SiO2 film on the Si(001) substrate, Si atom (bonded to 4 O at 1.57 to 1.66 Å; bonded to the added O; 3.2 Å into the amorphous SiO2 from the interface) at a Si dangling bond (backed by three O) with added O (charge -1; 3.0 Å into the amorphous SiO2 from the interface) in a stack by PBEsol ΔSCF on HSE06 geometries (remark: atoms' shifts narrowly missed their lab check; one small model of the interface; a bond of the stack has broken; the frozen core made Si's shifts 12% too large in test molecules; includes this model's interface dipole) => Si 2p core-level shift relative to the mean binding energy inside defect-free Si 2.29 eV, ΔE_init(Si 2p) relative to the mean binding energy inside the defect-free Si 0.06 eV, contribution of final-state effects to ΔE_B(Si 2p), measured from the mean E_B inside the Si without the defect 2.23 eV
nitrided 4H-SiC/SiO2 stack with (0001) and (000-1) interfaces, Si atom (bonded to 4 C at 1.85 to 1.91 Å; 4.8 Å from the defect's centre; 5.8 Å into the 4H-SiC from the interface at the Si face (0001) of 4H-SiC) at interstitial H (charge -1; 2.5 Å into the 4H-SiC from the interface at the Si face (0001) of 4H-SiC) in a stack by HSE06 ΔSCF (remark: atoms' shifts narrowly missed their lab check; one small model of the interface; the frozen core made Si's shifts 12% too large in test molecules) => E_B(Si 2p) − ⟨E_B⟩(Si 2p inside defect-free 4H-SiC) -0.48 eV
c-Si, V_Si-Ge_Si pair, charge 0, atom: Si with 4 Si at 2.36 to 3.02 Å, 2.1 Å from the defect by r2SCAN ΔSCF (remark: such values missed their lab check; the ground state's spin is unsure; one k-point can split like atoms by about 0.3 eV; the frozen core may make Si's shifts 10 to 20% too large; less sure, as charge may have moved towards the hole) => ΔBE(Si 2p) vs. defect-free bulk 0.06 eV, ΔE_B(Si 2p) due to final-state effects (vs. the pristine host) -0.47 eV